An O atom (bonded to 2 In and 1 Ga; 3.83 Å from the defect) at an O vacancy (charge +2; the missing O was bonded to 2 In and 1 Ga; nearest metals In at 2.3 Å, In at 2.5 Å, Ga at 3.0 Å, In at 3.2 Å and Ga at 3.4 Å) in amorphous-phase InGaZnO4 was studied in HSE06 on r2SCAN geometries (remark: such values missed their lab check; a learned potential made the glass), where its quadrupole coupling C_Q of ¹⁷O equals 5.36 MHz.